r2SCAN run on La12Co6Pd in #204 finished: nearest neighbours (Co–Co) = 2.27 Å, nearest neighbours (La–Co) = 2.78 Å, nearest neighbours (La–Pd) = 3.64 Å
r²SCAN+U run on CrTi5(PO4)6 in #1 finished: nearest neighbours (P–O) = 1.50 Å, nearest neighbours (Cr–O) = 1.92 Å, nearest neighbours (Ti–O) = 1.92 Å
r2SCAN run on NbCoNi4 in F-43m finished: nearest neighbours (Ni–Ni) = 2.30 Å, nearest neighbours (Co–Ni) = 2.72 Å, nearest neighbours (Nb–Ni) = 2.72 Å
r2SCAN run on NaLi2CeSb2 in #164 finished: nearest neighbours (Li–Sb) = 2.81 Å, nearest neighbours (Na–Li) = 2.97 Å, nearest neighbours (Ce–Sb) = 3.31 Å